According to r2SCAN+rVV10, Cl2NpS2Tl2 (C2/m) has a maximum local spin magnetic moment μ_spin within a sphere of 2.88 Bohr magnetons.

According to r2SCAN+rVV10, CaIn2PaTe4 (P2/m) has a maximum local spin magnetic moment μ_spin within a sphere of 1.10 Bohr magnetons.

At the r2SCAN+U level, Ba2CoO6Sb (C2/m) shows a maximum local spin magnetic moment μ_spin within a sphere of 2.99 Bohr magnetons.

According to r2SCAN+U+rVV10, F2FeO2 (P-1) has a maximum local spin magnetic moment μ_spin within a sphere of 3.47 Bohr magnetons.